Simulation summary

compound, symmetry, system, functional, remark, result
aluminium antimonide, "F-43m, cubic", Ca at the Al position, r2SCAN+rVV10, -, "Q_Bader(Ca), q = +1 1.40 e; Q_Bader(Ca), q = 0 1.38 e; Q_Bader(Ca), q = -1 1.37 e"
A-lanthanum sesquioxide, -, Ca at the La position, r2SCAN, this charge state isn't settled, "Q_Bader(Ca), q = +2 1.58 e"